Computed values

Formula  Symmetry  Case  Theory  Remark  Formation energy [eV]
Y2Sc3AlN6 (yttrium scandium aluminum nitride)  #5  neutral Y-site vacancy (VY) (site 1 of 2), 48-atom host supercell, chemical potentials taken from the elemental phases  SevenNet-0 (machine-learned potential)  -  5.88
NaZnSeH  R-3m  neutral Se vacancy, 32-atom cell, from the pure elements  PET-MAD-S 1.6 (machine-learned potential)  -  4.03
Mg6ZnGa  C2/m  neutral B interstitial, 32-atom cell, from the pure elements  r2SCAN meta-GGA  -  0.93
Ca2GaAl intermetallic  #63  neutral interstitial H atom (H_{i}), 32-atom host supercell, chemical potentials taken from the elemental phases  HSE06 hybrid DFT  doubtful: it includes the strain energy of another functional's geometry  -0.36
YTi2Rh2 intermetallic  #139  neutral interstitial H atom (H_{i}), 25-atom host supercell, chemical potentials taken from the elemental phases  HSE06 hybrid DFT  doubtful: it includes the strain energy of another functional's geometry  -0.20
In5NAs4  #82  neutral interstitial As (As_{i}), 30-atom host supercell, chemical potentials taken from the elemental phases  rev-vdW-DF2  doubtful: it includes the strain energy of another functional's geometry  3.01
Y2MnPt3Si4 (yttrium manganese platinum silicide)  #115  neutral Si antisite on the Pt site (SiPt) (4-fold site), 30-atom host supercell, chemical potentials taken from the elemental phases  r2SCAN+rVV10  -  0.13
SnGe3Si6  #44  neutral interstitial O atom (O_{i}), 30-atom host supercell, chemical potentials taken from the elemental phases  r2SCAN+rVV10  -  -3.12